At the scalar-relativistic MP2 level, the isolated neutral Al–Br diatomic system (lowest-energy electronic solution found, vs. two non-interacting atoms) (remark: not checked against measurements) shows an interaction potential at an internuclear distance of 1.1 Å of 56.46 eV, an interaction potential at an internuclear distance of 1.2 Å of 37.56 eV, an interaction potential at an internuclear distance of 1.3 Å of 24.00 eV, an interaction potential at an internuclear distance of 1.4 Å of 14.36 eV, an interaction potential at an internuclear distance of 1.5 Å of 7.651 eV and an interaction potential at an internuclear distance of 1.6 Å of 3.071 eV.

At the scalar-relativistic CCSD(T) level, the isolated neutral Ar–Ta diatomic system (lowest-energy electronic solution found, vs. two non-interacting atoms) (remark: not checked against measurements; lacks spin-orbit coupling, which matters here) shows an interaction potential at an internuclear distance of 1.6 Å of 13.69 eV, an interaction potential at an internuclear distance of 1.8 Å of 6.351 eV, an interaction potential at an internuclear distance of 2 Å of 2.870 eV, an interaction potential at an internuclear distance of 2.2 Å of 1.332 eV, an interaction potential at an internuclear distance of 2.4 Å of 0.677 eV and an interaction potential at an internuclear distance of 2.6 Å of 0.388 eV.

According to scalar-relativistic LDA, the isolated neutral H–Ca diatomic system (lowest-energy electronic solution found, vs. two non-interacting atoms) (remark: not checked against measurements) has an interaction potential at an internuclear distance of 0.25 Å of 350.2 eV, an interaction potential at an internuclear distance of 0.3 Å of 246.7 eV, an interaction potential at an internuclear distance of 0.35 Å of 177.4 eV, an interaction potential at an internuclear distance of 0.4 Å of 129.4 eV, an interaction potential at an internuclear distance of 0.45 Å of 95.60 eV and an interaction potential at an internuclear distance of 0.5 Å of 71.53 eV.

According to scalar-relativistic PBE0, the isolated neutral Rb–Cd diatomic system (lowest-energy electronic solution found, vs. two non-interacting atoms) (remark: not checked against measurements) has an interaction potential at an internuclear distance of 3.5 Å of -0.024 eV.

According to scalar-relativistic Hartree-Fock, the isolated neutral Sc–Co diatomic system (lowest-energy electronic solution found, vs. two non-interacting atoms) (remark: not checked against measurements) has an interaction potential at an internuclear distance of 0.5 Å of 1052.4 eV, an interaction potential at an internuclear distance of 0.6 Å of 541.2 eV, an interaction potential at an internuclear distance of 0.7 Å of 289.5 eV, an interaction potential at an internuclear distance of 0.8 Å of 164.8 eV, an interaction potential at an internuclear distance of 0.9 Å of 99.13 eV and an interaction potential at an internuclear distance of 1 Å of 61.72 eV.

At the scalar-relativistic LDA level, an isolated pair of neutral O and Sb atoms (lowest electronic state found, relative to the separate atoms) (remark: not checked against measurements) shows an interaction potential at an internuclear distance of 0.2 Å of 7586.8 eV, an interaction potential at an internuclear distance of 0.25 Å of 4678.1 eV, an interaction potential at an internuclear distance of 0.3 Å of 3069.1 eV, an interaction potential at an internuclear distance of 0.35 Å of 2129.9 eV, an interaction potential at an internuclear distance of 0.4 Å of 1536.7 eV and an interaction potential at an internuclear distance of 0.45 Å of 1124.3 eV.

According to scalar-relativistic ωB97M-V, the isolated neutral K–Sc diatomic system (lowest-energy electronic solution found, vs. two non-interacting atoms) (remark: not checked against measurements) has an interaction potential at an internuclear distance of 1.8 Å of 5.671 eV, an interaction potential at an internuclear distance of 2 Å of 2.977 eV, an interaction potential at an internuclear distance of 2.2 Å of 1.664 eV, an interaction potential at an internuclear distance of 2.4 Å of 0.976 eV, an interaction potential at an internuclear distance of 2.6 Å of 0.577 eV and an interaction potential at an internuclear distance of 2.8 Å of 0.342 eV.

At the scalar-relativistic ωB97M-V level, the isolated neutral Ne–Ge diatomic system (lowest-energy electronic solution found, vs. two non-interacting atoms) (remark: not checked against measurements) shows an interaction potential at an internuclear distance of 0.15 Å of 10679.3 eV, an interaction potential at an internuclear distance of 0.2 Å of 6136.0 eV, an interaction potential at an internuclear distance of 0.25 Å of 3931.6 eV, an interaction potential at an internuclear distance of 0.3 Å of 2586.3 eV, an interaction potential at an internuclear distance of 0.35 Å of 1749.0 eV and an interaction potential at an internuclear distance of 0.4 Å of 1220.7 eV.

According to scalar-relativistic MP2, the isolated neutral K–Zr diatomic system (lowest-energy electronic solution found, vs. two non-interacting atoms) (remark: not checked against measurements) has an interaction potential at an internuclear distance of 0.4 Å of 2639.4 eV, an interaction potential at an internuclear distance of 0.45 Å of 1875.6 eV, an interaction potential at an internuclear distance of 0.5 Å of 1376.7 eV, an interaction potential at an internuclear distance of 0.6 Å of 803.6 eV, an interaction potential at an internuclear distance of 0.7 Å of 500.4 eV and an interaction potential at an internuclear distance of 0.8 Å of 319.5 eV.

At the scalar-relativistic LDA level, the isolated neutral Pd–La diatomic system (lowest-energy electronic solution found, vs. two non-interacting atoms) (remark: not checked against measurements) shows an interaction potential at an internuclear distance of 0.8 Å of 678.0 eV, an interaction potential at an internuclear distance of 0.9 Å of 419.3 eV, an interaction potential at an internuclear distance of 1 Å of 255.7 eV, an interaction potential at an internuclear distance of 1.1 Å of 155.1 eV, an interaction potential at an internuclear distance of 1.2 Å of 93.93 eV and an interaction potential at an internuclear distance of 1.3 Å of 56.50 eV.

According to scalar-relativistic r²SCAN, an isolated pair of neutral Zr and Bi atoms (lowest electronic state found, relative to the separate atoms) (remark: not checked against measurements; r2SCAN's free Zr atom has a configuration that isn't the lowest in CCSD(T); lacks spin-orbit coupling, which matters here) has an interaction potential at an internuclear distance of 1.8 Å of 12.08 eV, an interaction potential at an internuclear distance of 2 Å of 3.994 eV, an interaction potential at an internuclear distance of 2.2 Å of 0.004 eV and an interaction potential at an internuclear distance of 2.4 Å of -1.645 eV.

According to scalar-relativistic r²SCAN, the isolated neutral K–Ta diatomic system (lowest-energy electronic solution found, vs. two non-interacting atoms) (remark: not checked against measurements) has an interaction potential at an internuclear distance of 0.3 Å of 7987.0 eV, an interaction potential at an internuclear distance of 0.35 Å of 5329.3 eV, an interaction potential at an internuclear distance of 0.4 Å of 3669.1 eV, an interaction potential at an internuclear distance of 0.45 Å of 2569.4 eV, an interaction potential at an internuclear distance of 0.5 Å of 1838.1 eV and an interaction potential at an internuclear distance of 0.6 Å of 1010.9 eV.

According to scalar-relativistic PBE0, an isolated pair of neutral Nb and Pt atoms (lowest electronic state found, relative to the separate atoms) (remark: not checked against measurements) has an interaction potential at an internuclear distance of 0.8 Å of 670.5 eV, an interaction potential at an internuclear distance of 0.9 Å of 399.0 eV and an interaction potential at an internuclear distance of 1 Å of 240.6 eV.

At the scalar-relativistic r²SCAN level, the isolated neutral K–Ni diatomic system (lowest-energy electronic solution found, vs. two non-interacting atoms) (remark: not checked against measurements) shows an interaction potential at an internuclear distance of 1.1 Å of 39.33 eV, an interaction potential at an internuclear distance of 1.2 Å of 24.03 eV, an interaction potential at an internuclear distance of 1.3 Å of 14.29 eV, an interaction potential at an internuclear distance of 1.4 Å of 8.250 eV, an interaction potential at an internuclear distance of 1.5 Å of 4.603 eV and an interaction potential at an internuclear distance of 1.6 Å of 2.469 eV.

According to scalar-relativistic LDA, an isolated pair of neutral B and Mo atoms (lowest electronic state found, relative to the separate atoms) (remark: not checked against measurements) has an interaction potential at an internuclear distance of 0.9 Å of 53.88 eV, an interaction potential at an internuclear distance of 1 Å of 30.65 eV, an interaction potential at an internuclear distance of 1.1 Å of 16.85 eV, an interaction potential at an internuclear distance of 1.2 Å of 8.514 eV, an interaction potential at an internuclear distance of 1.3 Å of 3.049 eV and an interaction potential at an internuclear distance of 1.4 Å of -0.204 eV.

At the scalar-relativistic ωB97M-V level, the isolated neutral Ag–Hg diatomic system (lowest-energy electronic solution found, vs. two non-interacting atoms) (remark: not checked against measurements) shows an interaction potential at an internuclear distance of 0.4 Å of 8321.6 eV, an interaction potential at an internuclear distance of 0.45 Å of 5801.4 eV, an interaction potential at an internuclear distance of 0.5 Å of 4173.7 eV, an interaction potential at an internuclear distance of 0.6 Å of 2318.4 eV, an interaction potential at an internuclear distance of 0.7 Å of 1338.3 eV and an interaction potential at an internuclear distance of 0.8 Å of 791.3 eV.

At the scalar-relativistic Hartree-Fock level, the isolated neutral Br–Pt diatomic system (lowest-energy electronic solution found, vs. two non-interacting atoms) (remark: not checked against measurements) shows an interaction potential at an internuclear distance of 0.8 Å of 583.9 eV, an interaction potential at an internuclear distance of 0.9 Å of 360.1 eV and an interaction potential at an internuclear distance of 1 Å of 224.0 eV.

According to scalar-relativistic MP2, the isolated neutral Ar–In diatomic system (lowest-energy electronic solution found, vs. two non-interacting atoms) (remark: not checked against measurements) has an interaction potential at an internuclear distance of 2.2 Å of 1.963 eV, an interaction potential at an internuclear distance of 2.4 Å of 0.994 eV, an interaction potential at an internuclear distance of 2.6 Å of 0.484 eV, an interaction potential at an internuclear distance of 2.8 Å of 0.216 eV, an interaction potential at an internuclear distance of 3 Å of 0.078 eV and an interaction potential at an internuclear distance of 3.25 Å of 0.000 eV.

According to scalar-relativistic MP2, the isolated neutral Xe–Ta diatomic system (lowest-energy electronic solution found, vs. two non-interacting atoms) (remark: not checked against measurements; lacks spin-orbit coupling, which matters here) has an interaction potential at an internuclear distance of 3.25 Å of 0.049 eV and an interaction potential at an internuclear distance of 3.5 Å of -0.010 eV.

At the scalar-relativistic r²SCAN level, the isolated neutral Ne–Cl diatomic system (lowest-energy electronic solution found, vs. two non-interacting atoms) (remark: not checked against measurements) shows an interaction potential at an internuclear distance of 1.5 Å of 6.204 eV, an interaction potential at an internuclear distance of 1.6 Å of 4.264 eV, an interaction potential at an internuclear distance of 1.8 Å of 1.934 eV, an interaction potential at an internuclear distance of 2 Å of 0.834 eV, an interaction potential at an internuclear distance of 2.2 Å of 0.336 eV and an interaction potential at an internuclear distance of 2.4 Å of 0.120 eV.

According to scalar-relativistic PBE0, the isolated neutral N–V diatomic system (lowest-energy electronic solution found, vs. two non-interacting atoms) (remark: not checked against measurements) has an interaction potential at an internuclear distance of 0.8 Å of 58.62 eV, an interaction potential at an internuclear distance of 0.9 Å of 30.31 eV, an interaction potential at an internuclear distance of 1 Å of 14.69 eV, an interaction potential at an internuclear distance of 1.1 Å of 5.720 eV, an interaction potential at an internuclear distance of 1.2 Å of 0.469 eV and an interaction potential at an internuclear distance of 1.3 Å of -2.492 eV.

According to scalar-relativistic PBE0, an isolated pair of neutral Cu and Bi atoms (lowest electronic state found, relative to the separate atoms) (remark: not checked against measurements) has an interaction potential at an internuclear distance of 0.8 Å of 519.3 eV, an interaction potential at an internuclear distance of 0.9 Å of 321.7 eV and an interaction potential at an internuclear distance of 1 Å of 201.7 eV.

According to scalar-relativistic ωB97M-V, the isolated neutral Si–Pt diatomic system (lowest-energy electronic solution found, vs. two non-interacting atoms) (remark: not checked against measurements) has an interaction potential at an internuclear distance of 0.6 Å of 864.2 eV, an interaction potential at an internuclear distance of 0.7 Å of 511.0 eV and an interaction potential at an internuclear distance of 0.8 Å of 313.6 eV.

At the scalar-relativistic CCSD(T) level, the isolated neutral K–Ru diatomic system (lowest-energy electronic solution found, vs. two non-interacting atoms) (remark: not checked against measurements) shows an interaction potential at an internuclear distance of 1.3 Å of 31.03 eV, an interaction potential at an internuclear distance of 1.4 Å of 19.92 eV, an interaction potential at an internuclear distance of 1.5 Å of 12.42 eV, an interaction potential at an internuclear distance of 1.6 Å of 7.586 eV, an interaction potential at an internuclear distance of 2 Å of 1.121 eV and an interaction potential at an internuclear distance of 2.2 Å of 0.125 eV.

At the scalar-relativistic CCSD(T) level, the isolated neutral Ca–Os diatomic system (lowest-energy electronic solution found, vs. two non-interacting atoms) (remark: not checked against measurements) shows an interaction potential at an internuclear distance of 0.7 Å of 647.8 eV, an interaction potential at an internuclear distance of 0.8 Å of 380.4 eV and an interaction potential at an internuclear distance of 0.9 Å of 227.1 eV.

According to scalar-relativistic LDA, the isolated neutral Co–Sr diatomic system (lowest-energy electronic solution found, vs. two non-interacting atoms) (remark: not checked against measurements) has an interaction potential at an internuclear distance of 1.2 Å of 34.30 eV, an interaction potential at an internuclear distance of 1.3 Å of 19.32 eV, an interaction potential at an internuclear distance of 1.4 Å of 10.09 eV, an interaction potential at an internuclear distance of 1.5 Å of 4.538 eV, an interaction potential at an internuclear distance of 1.6 Å of 1.341 eV and an interaction potential at an internuclear distance of 1.8 Å of -1.215 eV.

According to scalar-relativistic MP2, an isolated pair of neutral N and Rb atoms (lowest electronic state found, relative to the separate atoms) (remark: not checked against measurements) has an interaction potential at an internuclear distance of 1 Å of 43.25 eV, an interaction potential at an internuclear distance of 1.1 Å of 25.88 eV, an interaction potential at an internuclear distance of 1.2 Å of 15.71 eV, an interaction potential at an internuclear distance of 1.3 Å of 9.735 eV, an interaction potential at an internuclear distance of 1.4 Å of 6.206 eV and an interaction potential at an internuclear distance of 1.5 Å of 4.109 eV.

At the scalar-relativistic ωB97M-V level, the isolated neutral H–In diatomic system (lowest-energy electronic solution found, vs. two non-interacting atoms) (remark: not checked against measurements) shows an interaction potential at an internuclear distance of 0.6 Å of 64.54 eV, an interaction potential at an internuclear distance of 0.7 Å of 38.82 eV, an interaction potential at an internuclear distance of 0.8 Å of 23.85 eV, an interaction potential at an internuclear distance of 0.9 Å of 14.51 eV, an interaction potential at an internuclear distance of 1 Å of 8.404 eV and an interaction potential at an internuclear distance of 1.1 Å of 4.348 eV.

According to scalar-relativistic PBE0, the isolated neutral Se–Nb diatomic system (lowest-energy electronic solution found, vs. two non-interacting atoms) (remark: not checked against measurements) has an interaction potential at an internuclear distance of 0.3 Å of 8798.4 eV, an interaction potential at an internuclear distance of 0.35 Å of 5900.9 eV, an interaction potential at an internuclear distance of 0.4 Å of 4091.4 eV, an interaction potential at an internuclear distance of 0.45 Å of 2959.3 eV, an interaction potential at an internuclear distance of 0.5 Å of 2172.8 eV and an interaction potential at an internuclear distance of 0.6 Å of 1149.8 eV.

According to scalar-relativistic CCSD(T), an isolated pair of neutral Li and Os atoms (lowest electronic state found, relative to the separate atoms) (remark: not checked against measurements; lacks spin-orbit coupling, which matters here) has an interaction potential at an internuclear distance of 1.3 Å of 7.017 eV, an interaction potential at an internuclear distance of 1.4 Å of 4.311 eV, an interaction potential at an internuclear distance of 1.5 Å of 2.489 eV, an interaction potential at an internuclear distance of 1.6 Å of 1.196 eV, an interaction potential at an internuclear distance of 1.8 Å of -0.445 eV and an interaction potential at an internuclear distance of 2 Å of -1.267 eV.

At the scalar-relativistic PBE0 level, the isolated neutral F–Os diatomic system (lowest-energy electronic solution found, vs. two non-interacting atoms) (remark: not checked against measurements) shows an interaction potential at an internuclear distance of 0.2 Å of 10632.6 eV, an interaction potential at an internuclear distance of 0.25 Å of 6544.9 eV, an interaction potential at an internuclear distance of 0.3 Å of 4216.9 eV, an interaction potential at an internuclear distance of 0.35 Å of 2802.8 eV, an interaction potential at an internuclear distance of 0.4 Å of 1935.5 eV and an interaction potential at an internuclear distance of 0.45 Å of 1378.6 eV.

At the scalar-relativistic MP2 level, the isolated neutral N–Rh diatomic system (lowest-energy electronic solution found, vs. two non-interacting atoms) (remark: not checked against measurements) shows an interaction potential at an internuclear distance of 0.45 Å of 866.0 eV, an interaction potential at an internuclear distance of 0.5 Å of 643.8 eV, an interaction potential at an internuclear distance of 0.6 Å of 356.0 eV, an interaction potential at an internuclear distance of 0.7 Å of 191.8 eV, an interaction potential at an internuclear distance of 0.8 Å of 103.0 eV and an interaction potential at an internuclear distance of 0.9 Å of 54.96 eV.